gaseous BMe(NMe2)2⁺, doublet, cation of: bis(dimethylamino)(methyl)borane by ωB97X-D3(BJ) → lowest Hirshfeld spin population on one dimethylamido ligand 0.04, highest Hirshfeld spin population on one dimethylamido ligand 0.89
gaseous WO(NMe2)2⁻, doublet, anion of: bis(dimethylamido)oxotungsten by ωB97X-D3(BJ) → lowest Hirshfeld spin population on one dimethylamido ligand 0.05, highest Hirshfeld spin population on one dimethylamido ligand 0.07
gaseous SiCl(NMe2)2, name: chlorobis(dimethylamido)silicon by ωB97X-D3(BJ) → lowest Hirshfeld spin population on one dimethylamido ligand 0.10, highest Hirshfeld spin population on one dimethylamido ligand 0.14
gaseous TiCl2(NMe2)2⁺, doublet, cation of: dichlorobis(dimethylamido)titanium by ωB97X-D3(BJ) → lowest Hirshfeld spin population on one dimethylamido ligand 0.39, highest Hirshfeld spin population on one dimethylamido ligand 0.81